formula, system, method, remark, "relaxation energy (charge +1, from the geometry of charge 0) [eV]", "Huang Rhys factor (charge +1, from the geometry of charge 0)"
m-HfO2, "Cr replacing Hf (Cr_Hf), net spin moment: 1 μB for charge +1, 2 μB for charge 0", DD-r2SCAN, from an extrapolated curve; such values missed their lab check, 1.08, 31